Calculated properties

formula & symmetry & system & method & remark & result \\
\hline
Cu-Ag compound Cu$_{3}$Ag & P6$_{3}$/mmc, no. 194 & - & hybrid DFT (HSE06) & - & density of states within about 0.2 eV of the Fermi level 0.237 states/eV per atom \\
Mg-Ta-Ag compound Mg$_{4}$TaAg$_{5}$ & P4/mmm, no. 123 & - & DFT-PBEsol & - & density of states within about 0.2 eV of the Fermi level 0.423 states/eV per atom \\
CdY & Pm-3m & on the lattice of ZnY & DFT-PBEsol & - & density of states within about 0.2 eV of the Fermi level 1.307 states/eV per atom; mean Fermi velocity 2.555 10⁵ m/s; shear modulus (Hill average) 32.93 GPa; Young's modulus (Hill average) 89.82 GPa; elastic constant C11 125.1 GPa; elastic constant C12 102.6 GPa \\
La-Au-Ag-Ga compound La$_{4}$AuAg$_{2}$Ga & R$\bar{3}$m, no. 166 & - & WC & - & density of states within about 0.2 eV of the Fermi level 0.974 states/eV per atom \\
Nb3In & Pm-3n & +2% biaxial strain in the (001) plane, other dimensions held & hybrid DFT (HSE06) & - & density of states within about 0.2 eV of the Fermi level 1.011 states/eV per atom; energy relative to the unstrained cell 13.92 meV/atom; mean in-plane stress, positive in tension 6.137 GPa \\
Ti-Rh compound TiRh & P4/mmm, no. 123 & - & BLYP & - & density of states within about 0.2 eV of the Fermi level 1.414 states/eV per atom; mean Fermi velocity 3.197 10⁵ m/s \\
Pb$_{2}$HgSTe$_{2}$ & I4/mmm, no. 139 & - & DFT-PBEsol & - & density of states within about 0.2 eV of the Fermi level 0.116 states/eV per atom \\
Ag-Cd compound Ag$_{8}$Cd & I4/mmm, no. 139 & - & DFT-PBEsol & - & density of states within about 0.2 eV of the Fermi level 0.277 states/eV per atom \\
rubidium silver bromide RbAgBr$_{3}$ & I4/m, no. 87 & +2% uniaxial strain along [100] & DFT-PBEsol & - & density of states within about 0.2 eV of the Fermi level 0.220 states/eV per atom; energy relative to the unstrained cell -0.038 meV/atom; uniaxial stress, positive in tension 0.192 GPa \\
Zr3TiC2Sn2 & P3m1 & +1.2% uniaxial strain along [11-20] & optB86b-vdW & - & density of states within about 0.2 eV of the Fermi level 0.444 states/eV per atom \\
strontium zirconium platinum antimonide Sr$_{2}$ZrPt$_{3}$Sb$_{4}$ & P$\bar{4}$m2, no. 115 & -1.2% biaxial strain in the (001) plane & DFT-PBEsol & - & density of states within about 0.2 eV of the Fermi level 0.452 states/eV per atom; energy relative to the unstrained cell 2.155 meV/atom; mean in-plane stress, positive in tension -1.219 GPa \\
Zr$_{4}$N$_{2}$SbS & P$\bar{6}$m2, no. 187 & - & vdW-DF & - & density of states within about 0.2 eV of the Fermi level 0.381 states/eV per atom \\
Nb-Mn-Ni-Al compound NbMnNiAl & F$\bar{4}$3m, no. 216 & on the lattice of NbMnIrAl & DFT (LDA) & - & density of states within about 0.2 eV of the Fermi level 0.873 states/eV per atom; mean Fermi velocity 2.651 10⁵ m/s; largest spin moment on one atom 0.000 μB \\
Cr3Pt2Pd5 & P4/mmm & - & PBEsol+SOC & - & density of states within about 0.2 eV of the Fermi level 1.061 states/eV per atom; largest spin moment on one atom 0.538 μB; largest orbital moment on one atom, in size 0.007 μB \\
Nb2TiTa2C5 & R3m & - & DFT (r2SCAN) & doubtful & density of states within about 0.2 eV of the Fermi level 0.297 states/eV per atom \\
zirconium tantalum silicide ZrTaSi & I4/mmm, no. 139 & - & DFT (LDA) & - & density of states within about 0.2 eV of the Fermi level 0.495 states/eV per atom \\
nickel aluminum arsenide Ni$_{5}$AlAs & P4/mmm, no. 123 & - & v2-sregTM & - & density of states within about 0.2 eV of the Fermi level 0.197 states/eV per atom \\
Nb-Au compound Nb$_{8}$Au & I4/mmm, no. 139 & +1% biaxial strain in the (001) plane & r²SCAN+SOC & - & density of states within about 0.2 eV of the Fermi level 0.849 states/eV per atom \\
Pd-Ag-Au-Zn compound Pd$_{2}$AgAuZn & Cmcm, no. 63 & - & HSE12s & - & density of states within about 0.2 eV of the Fermi level 0.222 states/eV per atom \\
Cu-Au-Sn compound Cu$_{2}$Au$_{3}$Sn & Cmmm, no. 65 & - & DFT-PBEsol & - & density of states within about 0.2 eV of the Fermi level 0.292 states/eV per atom; shear modulus (Hill average) 23.19 GPa; Young's modulus (Hill average) 65.94 GPa; Poisson's ratio (Hill average) 0.422; longitudinal speed of sound in a polycrystal 3.452 km/s; transverse speed of sound in a polycrystal 1.270 km/s \\
zirconium copper fluoride ZrCuF$_{6}$ & Fm$\bar{3}$m, no. 225 & on the lattice of ZrAuF6 & LAK & doubtful: the average over energy may be far from the value at the Fermi level itself, and can even change the other way & density of states within about 0.2 eV of the Fermi level 0.599 states/eV per atom \\
Ru-Ni-Al compound Ru$_{2}$NiAl & Fm$\bar{3}$m, no. 225 & -1% biaxial strain in the (001) plane & optPBE-vdW & - & density of states within about 0.2 eV of the Fermi level 1.186 states/eV per atom; mean Fermi velocity 2.641 10⁵ m/s; energy relative to the unstrained cell 1.669 meV/atom; mean in-plane stress, positive in tension -1.927 GPa \\
ZrSeTe & P3m1, no. 156 & - & hybrid DFT (HSE06) & - & density of states within about 0.2 eV of the Fermi level 0.137 states/eV per atom \\
Ti2Cu2Co2ZnAl & P-4m2 & on the lattice of Ti2Ir2Co2ZnAl & WC & - & density of states within about 0.2 eV of the Fermi level 0.966 states/eV per atom \\
titanium tantalum germanide TiTa$_{5}$Ge$_{3}$ & R3, no. 146 & +1.6% biaxial strain in the (0001) plane, other dimensions held & DFT (r2SCAN) & - & density of states within about 0.2 eV of the Fermi level 0.434 states/eV per atom; energy relative to the unstrained cell 8.815 meV/atom; mean in-plane stress, positive in tension 4.704 GPa \\
zirconium silicide Zr$_{2}$Si & I4/mmm, no. 139 & - & OFR2 & - & density of states within about 0.2 eV of the Fermi level 0.588 states/eV per atom; energy relative to the I4/mcm structure 90.73 meV/atom \\
strontium rhodium cadmium nitride Sr$_{2}$RhCdN & P4/mmm, no. 123 & -2% uniaxial strain along [001] & revTPSS & - & density of states within about 0.2 eV of the Fermi level 0.407 states/eV per atom \\
W-Co-Al compound WCo$_{4}$Al$_{3}$ & I4/mmm, no. 139 & - & WC & - & density of states within about 0.2 eV of the Fermi level 0.456 states/eV per atom; spin polarisation near the Fermi level 30.25 %; largest spin moment on one atom 0.758 μB \\
HfTe6VW & P3m1 & - & DFT (LDA) & - & density of states within about 0.2 eV of the Fermi level 0.537 states/eV per atom; spin polarisation near the Fermi level 21.21 %; largest spin moment on one atom 1.008 μB \\
LaGaAsBi & C222$_{1}$, no. 20 & - & v2-sregTM & - & density of states within about 0.2 eV of the Fermi level 0.077 states/eV per atom \\
Pd-Cu compound Pd$_{3}$Cu$_{7}$ & C2/m, no. 12 & - & DFT-PBEsol & - & density of states within about 0.2 eV of the Fermi level 0.336 states/eV per atom; shear modulus (Hill average) 56.42 GPa; Young's modulus (Hill average) 153.2 GPa; Poisson's ratio (Hill average) 0.357; longitudinal speed of sound in a polycrystal 4.982 km/s; transverse speed of sound in a polycrystal 2.346 km/s \\
YNi3B2 & P6/mmm & - & r²SCAN+rVV10 & - & density of states within about 0.2 eV of the Fermi level 0.573 states/eV per atom \\